Computed values

formula  space group  case  method  remark  result
Na₄GaVO₄  R3̄m, no. 166  wavelength: 633, thickness: 10  r²SCAN+U, for the best-conducting or the mean polarisation  -  E_pl of the lowest plasmon mode (best-conducting or average polarization) 2.50 eV; interband onset energy (interband ε₂ = 1, best-conducting or average polarisation) 1.53 eV
Sc₄SiN₃  P6₃/mmc, no. 194  -  r²SCAN, for the best-conducting or the mean polarisation  above a zero of ε1 at 2.37 eV that is too damped to count  E_pl of the lowest plasmon mode (best-conducting or average polarization) 13.55 eV
CuMg₂Se₆  P2₁/c, no. 14  -  r²SCAN+rVV10, for the best-conducting or the mean polarisation  -  E_pl of the lowest plasmon mode (best-conducting or average polarization) 1.02 eV
Sc2AsTe  P63/mmc  -  r²SCAN+rVV10, for the best-conducting or the mean polarisation  above a zero of ε1 at 1.01 eV that is too damped to count  E_pl of the lowest plasmon mode (best-conducting or average polarization) 17.07 eV
Y2Hg9Ge4F24  P-3  -  r²SCAN+D4, for the best-conducting or the mean polarisation  above a zero of ε1 at 1.09 eV that is too damped to count  E_pl of the lowest plasmon mode (best-conducting or average polarization) 4.53 eV
MgTi₂O₄  R3m, no. 160  wavelength: 633, thickness: 10  r²SCAN, for the best-conducting or the mean polarisation  above a zero of ε1 at 0.41 eV that is too damped to count  E_pl of the lowest plasmon mode (best-conducting or average polarization) 1.85 eV
Y₄ZrN₅  I4/m, no. 87  -  r²SCAN+rVV10, for the best-conducting or the mean polarisation  -  E_pl of the lowest plasmon mode (best-conducting or average polarization) 1.62 eV
Ir₃In₃Ge₄  Im3̄m, no. 229  -  r²SCAN, for the best-conducting or the mean polarisation  above a zero of ε1 at 0.52 eV that is too damped to count  E_pl of the lowest plasmon mode (best-conducting or average polarization) 16.93 eV
calcium iridate  Pnma, no. 62  -  r²SCAN, for the best-conducting or the mean polarisation  -  E_pl of the lowest plasmon mode (best-conducting or average polarization) 1.33 eV
Y₃Sc₄Se₈  R3̄m, no. 166  -  r²SCAN, for the best-conducting or the mean polarisation  -  E_pl of the lowest plasmon mode (best-conducting or average polarization) 1.98 eV
In₃Ga₄  Pbcm, no. 57  -  r²SCAN, for the best-conducting or the mean polarisation  -  E_pl of the lowest plasmon mode (best-conducting or average polarization) 12.33 eV
SmAl₂C₂  P6₃/mmc, no. 194  -  r²SCAN, for the best-conducting or the mean polarisation  -  E_pl of the lowest plasmon mode (best-conducting or average polarization) 0.45 eV
Li₃SnTe  P4/nmm, no. 129  wavelength: 555, thickness: 200  PBEsol, for the best-conducting or the mean polarisation  above a zero of ε1 at 0.77 eV that is too damped to count  E_pl of the lowest plasmon mode (best-conducting or average polarization) 12.82 eV
NiPd₄In₅  P4/mmm, no. 123  -  r²SCAN, for the best-conducting or the mean polarisation  above a zero of ε1 at 3.56 eV that is too damped to count  E_pl of the lowest plasmon mode (best-conducting or average polarization) 11.73 eV
Zn₁₄Ta₁₃S₁₅  P4̄m2, no. 115  wavelength: 555, thickness: 200  r²SCAN, for the best-conducting or the mean polarisation  above a zero of ε1 at 1.26 eV that is too damped to count  E_pl of the lowest plasmon mode (best-conducting or average polarization) 19.40 eV
InTa2Nb6S24  C2/m  -  r²SCAN, for the best-conducting or the mean polarisation  above a zero of ε1 at 2.75 eV that is too damped to count  E_pl of the lowest plasmon mode (best-conducting or average polarization) 21.03 eV
Rb₂Ba₂O  P6₃/mmc, no. 194  wavelength: 633, thickness: 10  r²SCAN, for the best-conducting or the mean polarisation  -  E_pl of the lowest plasmon mode (best-conducting or average polarization) 3.56 eV
Ca2Th3P4  R-3m  -  r²SCAN, for the best-conducting or the mean polarisation  -  E_pl of the lowest plasmon mode (best-conducting or average polarization) 1.62 eV
Ag₈BrCl  P4/nmm, no. 129  -  r²SCAN, for the best-conducting or the mean polarisation  -  E_pl of the lowest plasmon mode (best-conducting or average polarization) 2.89 eV
Nd₂MnTe₇  Cmcm, no. 63  wavelength: 633, thickness: 10  r²SCAN+rVV10, for the best-conducting or the mean polarisation  -  E_pl of the lowest plasmon mode (best-conducting or average polarization) 2.18 eV
LuScTe2  R-3m  -  r²SCAN, for the best-conducting or the mean polarisation  above a zero of ε1 at 2.25 eV that is too damped to count  E_pl of the lowest plasmon mode (best-conducting or average polarization) 16.54 eV
NaSrCa₂Nb₄O₁₂  Pm, no. 6  -  r²SCAN, for the best-conducting or the mean polarisation  -  E_pl of the lowest plasmon mode (best-conducting or average polarization) 2.00 eV
Li₂InAl  R3̄m, no. 166  -  r²SCAN, for the best-conducting or the mean polarisation  above a zero of ε1 at 0.67 eV that is too damped to count  E_pl of the lowest plasmon mode (best-conducting or average polarization) 12.30 eV
K₁₄Cu₃₀Au₁₅  P4/mmm, no. 123  wavelength: 633, thickness: 10  r²SCAN, for the best-conducting or the mean polarisation  -  E_pl of the lowest plasmon mode (best-conducting or average polarization) 1.54 eV
Sc₂AlO₄  Fd3̄m, no. 227  -  r²SCAN, for the best-conducting or the mean polarisation  above a zero of ε1 at 0.58 eV that is too damped to count  E_pl of the lowest plasmon mode (best-conducting or average polarization) 1.78 eV
ZnSc2Mo3N6  P3m1  wavelength: 633, thickness: 10  r²SCAN+rVV10, for the best-conducting or the mean polarisation  above a zero of ε1 at 1.35 eV that is too damped to count  E_pl of the lowest plasmon mode (best-conducting or average polarization) 13.99 eV
ScIr₃B  Pm3̄m, no. 221  -  r²SCAN, for the best-conducting or the mean polarisation  above a zero of ε1 at 0.79 eV that is too damped to count  E_pl of the lowest plasmon mode (best-conducting or average polarization) 14.37 eV
Sc4NiIr2  R-3m  -  r²SCAN, for the best-conducting or the mean polarisation  above a zero of ε1 at 0.86 eV that is too damped to count  E_pl of the lowest plasmon mode (best-conducting or average polarization) 11.85 eV
Ga₃Al  P4₂/mnm, no. 136  -  r²SCAN, for the best-conducting or the mean polarisation  -  E_pl of the lowest plasmon mode (best-conducting or average polarization) 13.54 eV
CaNb₄O₈  Cm, no. 8  -  r²SCAN, for the best-conducting or the mean polarisation  above a zero of ε1 at 0.60 eV that is too damped to count  E_pl of the lowest plasmon mode (best-conducting or average polarization) 13.13 eV
Ca₂P  R3̄m, no. 166  -  r²SCAN, for the best-conducting or the mean polarisation  above a zero of ε1 at 0.72 eV that is too damped to count  E_pl of the lowest plasmon mode (best-conducting or average polarization) 10.73 eV
Na2TlW2Mo2O12  P-4m2  -  r²SCAN, for the best-conducting or the mean polarisation  -  E_pl of the lowest plasmon mode (best-conducting or average polarization) 1.91 eV